First-principles data

crystal	symmetry	system	functional	remark	result
HfZrSnSe6	P3m1, No. 156	antimony replacing selenium (site 1 of 6), 1 in 24	HSE06	doubtful: the step to a band edge, which was taken from another method's bands, may not hold here	calculated HOMO-LUMO gap 0.000 eV
SiGe	P-6m2	Mn substituting for Si, 1 in 18	RPBE	-	calculated HOMO-LUMO gap 0.000 eV
orthorhombic InS	Pnnm, No. 58	cadmium replacing indium, 25% Cd	r2SCAN	-	calculated HOMO-LUMO gap 0.000 eV
NbO2	I41/a	neutral O vacancy (site 1 of 2), 24-atom cell	r2SCAN	-	calculated HOMO-LUMO gap 0.078 eV
ordered Ge0.1Si0.9	Cm, No. 8	neutral silicon vacancy defect (site 5 of 9), 30-atom cell	PBEsol	-	calculated HOMO-LUMO gap 0.000 eV
ordered MoS0.5Se1.5	Imm2, No. 44	neutral molybdenum vacancy defect (next to 4 S and 2 Se), 24-atom cell	HSE06	doubtful: the moment doesn't fit the electron count, so bands are partly filled on this k-mesh	calculated HOMO-LUMO gap 0.000 eV; net spin magnetization integrated over the cell 1 μ_B; maximum atom-resolved spin moment 0.394 μ_B
TiSnS4	Imma, No. 74	-	PBE	-	calculated HOMO-LUMO gap 0.000 eV
Sn4GeSeTe4	Cm, No. 8	-	HSE06@PBE	-	calculated HOMO-LUMO gap 0.176 eV
ordered Ga0.5Al0.5As	F-43m, No. 216	tin replacing aluminum, 25% Sn	PBE	-	calculated HOMO-LUMO gap 0.000 eV
γ-InSe	R3m	Cl substituting for Se (site 1 of 2), 1 in 14	PBE+D3(BJ)	-	calculated HOMO-LUMO gap 0.000 eV
GeSb2Te4	R3m, No. 160	indium replacing germanium, 1 in 4	LDA	-	calculated HOMO-LUMO gap 0.000 eV
ZrGe3Si2N8	R-3m, No. 166	selenium replacing nitrogen (next to 1 Si), 1 in 16	PBEsol	-	calculated HOMO-LUMO gap 0.000 eV